| crystal | space group | system | functional | strain energy [meV per atom] | average in-plane normal stress (+ tensile, − compressive) [GPa] |
|---|---|---|---|---|---|
| ZnAl2SnO6 | P-3m1 | -1% biaxial strain in the (0001) plane | PBE+D3(BJ) | 2.331 | -3.256 |